Computed values

RPBE on r2SCAN geometries predicts that Li migration by the vacancy mechanism in Al3Sc [Pm-3m] (on Al's site, paired with a vacancy of Al) (remark: not checked against measurements) has a vacancy–solute binding energy, positive for attraction of -0.09 eV.
LAK on r2SCAN geometries predicts that an O atom (bonded to 1 Ga and 2 Zn; to 2 Ga and 2 Zn without the defect; 1.70 Å from the defect) at an O vacancy holding one H (charge +1; as H on metal; the missing O was bonded to 1 Ga and 2 Zn; nearest metals Ga at 1.9 Å, Zn at 2.1 Å, Zn at 2.2 Å, Zn at 3.0 Å and Ga at 3.0 Å) in amorphous InGaZnO4 of low density (5.24 g/cm³) (remark: such values missed their lab check; a learned potential made the glass; includes a lasting rearrangement of the glass; the sign means little, as η is near 1) has a ¹⁷O QCC (C_Q) of 4.10 MHz.
r2SCAN predicts that a Ga atom (bonded to 4 O; 3.72 Å from the defect) at an O vacancy holding one H (charge +1; as H on metal; the missing O was bonded to 1 In, 1 Ga and 1 Zn; nearest metals Ga at 1.7 Å, Zn at 1.9 Å, In at 2.9 Å, Zn at 3.5 Å and Ga at 3.5 Å) in non-crystalline In–Ga–Zn oxide with [In]:[Ga]:[Zn] = 1:2:1 (remark: not checked against measurements; a learned potential made the glass; includes a lasting rearrangement of the glass; without the cell's charged background, about 0.2 eV higher per unit of positive charge; with the core hole its sign may differ) has an initial-state Ga 1s core-level shift (CLS) from the mean Ga binding energy in the defect-free film of -0.15 eV and a ΔE_B(Ga 1s, initial state) with respect to the same site in the defect-free cell of -0.04 eV.
r2SCAN gives an In atom (bonded to 6 O; 2.53 Å from the defect) at interstitial H (charge -1; as a hydroxyl; nearest metals In at 2.4 Å, In at 2.5 Å, In at 2.5 Å, In at 2.6 Å and In at 3.1 Å) in non-crystalline In–Ga–Zn oxide with [In]:[Ga]:[Zn] = 10:1:1 (remark: not checked against measurements; a learned potential made the glass; it may ionize in a larger cell; metals trap two of the electrons, and in HSE06 such forms are almost never as stable as charge +1; includes a lasting rearrangement of the glass; without the cell's charged background, about 0.2 eV higher per unit of positive charge; with the core hole its sign may differ) an initial-state In 1s core-level shift (CLS) from the mean In binding energy in the defect-free film of 0.31 eV and a ΔE_B(In 1s, initial state) with respect to the same site in the defect-free cell of 0.31 eV.